Ba4CaLa3Te8 (R-3m)
functional: r2SCAN+rVV10
5p orbital population per Ba atom (occupied states): 6.0
centroid of the occupied Ba 5p PDOS (EF = 0): -14.64 eV
5d orbital population per La atom (occupied states): 2.1
4f orbital population per La atom (occupied states): 0.2
centroid of the occupied La 4f PDOS (EF = 0): -2.62 eV
5s orbital population per Te atom (occupied states): 1.7

UK2Br4Cl2 (C2/m)
functional: r2SCAN+U
mean atomic volume: 35.0 A^3/atom

SbP2O7 (P21)
functional: HSE06 hybrid DFT
computed VBM–CBM gap: 1.18 eV

NpCa2Li3S6 (C2/m)
functional: r2SCAN meta-GGA
effective electron mass at 8° to the ab-plane normal: 3.1 mₑ
effective electron mass in the b direction: 3.3 mₑ
effective electron mass at 8° to the a direction: 14 mₑ

TaTlI6 (C2/c)
functional: r2SCAN+rVV10
computed min. direct gap (incl. SOC): 0.84 eV

LiBiB2O6 (R-3)
functional: r2SCAN meta-GGA
E_hull: 60 meV atom⁻¹
atomization energy per atom: 5.29 eV atom⁻¹
density ρ: 5.44 g/cm³
ΔEf with SOC: -1.912 eV atom⁻¹

Ir4Rh (R-3m)
functional: r2SCAN meta-GGA
K0: 360 GPa

C26H26F2O2Ti (C2)
functional: r2SCAN meta-GGA
non-SOC r2SCAN band gap: 2.68 eV

Y3Pd3Cu2 (Cmcm)
functional: r2SCAN meta-GGA
Y 4d PDOS at EF (states/eV/Y atom): 0.82
Pd 4d PDOS at EF (states/eV/Pd atom): 0.11
Cu 3d PDOS at EF (states/eV/Cu atom): 0.067

Yb4Mg4Fe3H22 (P-43m)
functional: r2SCAN meta-GGA
ħω_p: 0.47 eV
rms electron group velocity at EF: 0.93 ×10⁵ m/s
λ × ρ0: 355 ×10⁻¹⁶ Ω m²

GaSr (Cmcm)
functional: r2SCAN meta-GGA
electronic DOS at the Fermi energy: 0.86 per eV per atom

Ga2Ag4Y (Cmmm)
functional: r2SCAN meta-GGA
4p orbital population per Ga atom (occupied states): 2.6
centroid of the occupied Ga 4p PDOS (EF = 0): -2.84 eV

GaPd3Mg (Cmcm)
functional: r2SCAN meta-GGA
worst-axis ρ0λ: 13.6 ×10⁻¹⁶ Ω m²

AgMnZrS4 (Imma)
functional: r2SCAN meta-GGA
C11: 98.8 GPa
C12: 44.3 GPa
C13: 57.1 GPa
C22: 134 GPa
C23: 57.8 GPa
C33: 81.4 GPa

Zn2Ir3Ti2 (C2/m)
functional: r2SCAN meta-GGA
Ti 3d PDOS at EF (states/eV/Ti atom): 0.56
Ir 5d PDOS at EF (states/eV/Ir atom): 0.35
Zn 3d PDOS at EF (states/eV/Zn atom): 0.016

AuRbGeS3 (C2/m)
functional: HSE06 hybrid DFT
computed VBM–CBM gap: 2.47 eV